DFT results

At the BEEF-vdW on rev-vdW-DF2 geometries level, an ordered monolayer of the aminosilane C16H21NSi (O-H* + R-SiMe2(NMe2) → O-SiMe2R* + HNMe2, R = biphenyl-4-yl) on hydroxyl-terminated α-Al2O3(0001) (bridging OH, 15.3 nm⁻²) (2.56 molecules per nm², 2 per cell) (remark: not checked against measurements) shows a reaction energy per molecule (from the uncoated surface and the gas, negative if favourable) of -0.18 eV.

According to collision theory for hard spheres 5 Å across, gas-phase ligand exchange between GaF3 and Zn(C2H5)2 to form Ga(C2H5)F2 and Zn(C2H5)F (remark: not checked against measurements; no saddle was found, and the real rate may be far lower; the pair may be trapped as a complex) has a log10 of an upper bound on the rate constant in cm³ molecule⁻¹ s⁻¹ (100 °C, high-pressure limit) of -9.6, a log10 of an upper bound on the rate constant in cm³ molecule⁻¹ s⁻¹ (200 °C, high-pressure limit) of -9.5, a log10 of an upper bound on the rate constant in cm³ molecule⁻¹ s⁻¹ (300 °C, high-pressure limit) of -9.5 and a log10 of an upper bound on the rate constant in cm³ molecule⁻¹ s⁻¹ (400 °C, high-pressure limit) of -9.4.

According to HISS, V_O + Cl near the interface of a-SiO2 on a-InGaZnO4 (2.2 Å into the amorphous InGaZnO4 from interface 1) (remark: one site in one model; a lower structure may be missing; not checked against measurements) has a passivation reaction energy (negative if exothermic) exchanging atoms with Cl2 molecules (Fermi level at mid-gap of amorphous InGaZnO4) of -1.25 eV and a passivation reaction energy (negative if exothermic) from HCl, releasing 1/2 H2 (Fermi level at mid-gap of amorphous InGaZnO4) of -0.23 eV.

According to ωB97X-D3(BJ), gaseous Te(NH2)2⁺ (doublet, cation of: diamidotellurium) has a shortest Te-N distance (center to ligand) of 1.929 Å, a longest Te-N distance (center to ligand) of 1.950 Å and a N-Te-N angle of 93 degrees.

According to RPBE on rescaled PBEsol geometries, the A-type step on the (111) surface of Pb (space group #225) (unreconstructed, one layer high, from the vicinal (223) surface with terraces 14.1 Å wide) (remark: rough, as it depends on the slab's thickness; such dipoles came out smaller than the few measured ones) has a step dipole moment per period (positive if it lowers the work function) of -0.011 D.

According to HSE06, tetragonal (P42/nmc) Hf0.5Zr0.5O2 with La on 12.5% of the cation sites and Ta on 12.5% of the cation sites (stress-free, one quasi-random Hf12Zr12La4Ta4O64 cell) (remark: the same calculation in r2SCAN+rVV10 missed its lab check; the tetragonal cell is distorted, and is tetragonal only on average) has a mean static permittivity (at fixed strain) of 28.6, a lowest principal static permittivity (at fixed strain) of 20.2, a middle principal static permittivity (at fixed strain) of 30.7 and a highest principal static permittivity (at fixed strain) of 34.9.

According to TASK on r2SCAN geometries, SiGe (F-43m) at 6.25% P occupancy of the Ge site (1.5×10²¹ P atoms per cm³) (ordered alloy, periodic array of neutral dopants, at the undoped r2SCAN lattice, no spin-orbit coupling) (remark: the same calculation in HSE06 missed its lab check) has an optical effective mass (undoped host with as many electrons in rigid bands) of 0.383 m_e and a unscreened plasma energy (undoped host with as many electrons in rigid bands) of 2.30 eV.

At the B2GP-PLYP-D3(BJ)//ωB97X-D3(BJ) level, the SiCl3SiHCl + Cl channel of gas-phase Si2HCl5 dissociation (parent molecule: pentachlorodisilane) (remark: not checked against measurements) shows a bond dissociation energy at 0 K of 4.53 eV.

According to r2SCAN-D4/SMD//B3LYP-D4, SiGe oxide etching by H2PO4⁻(aq) (cluster Ge(OH)3-OSiH3, Ge-O bond broken) (3 further explicit waters, etchant at 1 mol/L, associative path) (remark: this method missed its lab check) has a Gibbs energy of the reactant complex relative to the separated reactants (25 °C) of -2.6 kJ/mol, a Gibbs energy of the first transition state relative to the separated reactants (Ge-O forms, 25 °C) of 18.6 kJ/mol, a Gibbs energy of the intermediate relative to the separated reactants (adduct, 25 °C) of 2.4 kJ/mol, a Gibbs energy of the second transition state relative to the separated reactants (Ge-O breaks and H transfer, 25 °C) of 20.0 kJ/mol and a Gibbs energy of the product complex relative to the separated reactants (25 °C) of 4.7 kJ/mol.

According to HSE06 on r2SCAN+rVV10 geometries, the rock-salt phase of Al0.75Sc0.25N containing 18.8 at.% Be (cation basis) with a compensating N-site vacancy fraction of 6.25% (stress-free, one quasi-random Al27Sc12Be9N45 cell) (remark: not checked against measurements) has a highest filled level relative to the wurtzite phase's (aligned at the anions) of 0.40 eV and a lowest empty level relative to the wurtzite phase's (aligned at the anions) of -0.22 eV.

At the rev-vdW-DF2//r2SCAN+rVV10 level, the reaction NH2(surface) + 1/2 F2(g) → F(surface) + 1/2 N2(g) + H2(g) on rearranged model of NH2- and NH-bearing amorphous Si3N4 with F replacing NH2 at an areal density of 1.7 nm⁻² (1.16 nm² cell) (remark: not checked against measurements; its edge-sharing tetrahedra may be unusually reactive; one patch of a glass that a learned potential made) shows a mean reaction energy (from zero up to this coverage) of -2.82 eV.

At the HSE06 on r2SCAN geometries level, an O atom (of a hydroxyl; neighbours Zn at 2.02 Å (which has 4 O), Zn at 2.09 Å (4 O), In at 2.27 Å (5 O); H at 0.982 Å; 0.98 Å from the defect) at an O vacancy holding two H (charge +2; as one H on metal and a hydroxyl; the missing O was bonded to 1 In and 3 Zn; nearest metals Zn at 1.9 Å, Zn at 2.0 Å, Zn at 2.4 Å, In at 2.6 Å and Ga at 3.1 Å) in non-crystalline In–Ga–Zn oxide with [In]:[Ga]:[Zn] = 1:1:4 (remark: such values missed their lab check; a learned potential made the glass) shows a quadrupole coupling C_Q of ¹⁷O of -5.48 MHz and a field-gradient asymmetry η of 0.13.